r²SCAN predicts that ScAlN₂ (P4/mmm, #123) has a lowest ω_opt(Γ) (< 0 if imaginary) of 146.4 cm-1. GLLB-SC predicts that MgZn₂S₃ (P6₃mc, #186) (on the lattice of CdZn2S3) has a calculated energy band gap of 3.86 eV.